Simulation summary

Ni3PtGeSi3 (space group R3), Co_Pt, on 1 of 4 sublattice sites / r2SCAN meta-GGA / cell length a 6.461 angstrom / unit-cell parameter c 8.048 angstrom / mean distance between the dopant and its 13 nearest neighbours 2.581 angstrom / relative variation of the volume per atom -2.377 %